DFT results

Within HSE06, LiCe2Ag3S6 in C2/m, No. 12 is found to have a theoretical minimum direct band gap of 1.27 eV, a theoretical SOC-corrected band gap of 1.18 eV and a theoretical lowest direct energy gap with spin–orbit effects of 1.18 eV. Within HSE06, Tl3AsS4 fangite is found to have a theoretical minimum direct band gap of 2.22 eV, a theoretical SOC-corrected band gap of 2.08 eV and a theoretical lowest direct energy gap with spin–orbit effects of 2.12 eV. In the lab, Tl3AsS4 (Pnma) shows a band gap of 1.8 eV. K3Ag2PdF9 in P-3m1, No. 164 was studied in r2SCAN, where its theoretical minimum direct band gap equals 0.11 eV. Within HSE06, Rb2SeBr4Cl2 in I4/mmm, No. 139 is found to have a theoretical minimum direct band gap of 2.85 eV and a theoretical SOC-corrected band gap of 2.38 eV. Al4Sb3As in P-43m, No. 215 was studied in r²SCAN+rVV10, where its theoretical minimum direct band gap equals 1.27 eV and its theoretical SOC-corrected band gap equals 0.96 eV. Within HSE06, Cs2ZnHfS4 in Fddd is found to have a theoretical minimum direct band gap of 4.24 eV, a theoretical SOC-corrected band gap of 4.24 eV and a theoretical lowest direct energy gap with spin–orbit effects of 4.24 eV. Rb2LiPO4 in Cmc2_1, No. 36 was studied in HSE06, where its theoretical minimum direct band gap equals 6.38 eV and its theoretical SOC-corrected band gap equals 6.35 eV. Within r²SCAN+rVV10, RaIn2Po4 in I422, No. 97 is found to have a theoretical minimum direct band gap of 1.09 eV and a theoretical SOC-corrected band gap of 0.00 eV. Na2CdSnSe4 in I-4, No. 82 was studied in HSE06, where its theoretical minimum direct band gap equals 2.25 eV, its theoretical SOC-corrected band gap equals 2.19 eV and its theoretical lowest direct energy gap with spin–orbit effects equals 2.19 eV. KMg2Cd2As3 in R-3m, No. 166 was studied in HSE06, where its theoretical minimum direct band gap equals 0.88 eV and its theoretical SOC-corrected band gap equals 0.79 eV. Within HSE06, C18H32N8O6PtS4 in P-1, No. 2 is found to have a theoretical minimum direct band gap of 1.99 eV, a theoretical SOC-corrected band gap of 1.99 eV and a theoretical lowest direct energy gap with spin–orbit effects of 1.99 eV. AcIO5 in C2/c was studied in HSE06, where its theoretical minimum direct band gap equals 3.26 eV, its theoretical SOC-corrected band gap equals 3.16 eV and its theoretical lowest direct energy gap with spin–orbit effects equals 3.28 eV. LiSr2Be(B2O5)(BO3) in P2_1/c, No. 14 was studied in HSE06, where its theoretical minimum direct band gap equals 6.64 eV and its theoretical SOC-corrected band gap equals 6.58 eV. Au3NbSe4 in P-43m, No. 215 was studied in HSE06, where its theoretical minimum direct band gap equals 1.82 eV, its theoretical SOC-corrected band gap equals 1.32 eV and its theoretical lowest direct energy gap with spin–orbit effects equals 1.61 eV. Within HSE06, BaAgRhF6 in P312 is found to have a theoretical minimum direct band gap of 4.41 eV and a theoretical SOC-corrected band gap of 4.34 eV. Tl2ZnSnSe4 in I-42m, No. 121 was studied in r²SCAN+rVV10, where its theoretical minimum direct band gap equals 0.78 eV and its theoretical SOC-corrected band gap equals 0.57 eV.